DFT results

compound & symmetry & functional & remark & result \\
\hline
Li2PdO2 & Immm & DFT-PBE & - & lowest optical phonon at the zone centre (negative if imaginary) 209.8 cm⁻¹; mean electronic relative permittivity 5.394 \\
Mg4HgTe5 & Imm2 & DFT (LDA) & doubtful: the cell isn't fully relaxed & lowest optical phonon at the zone centre (negative if imaginary) 23.73 cm⁻¹ \\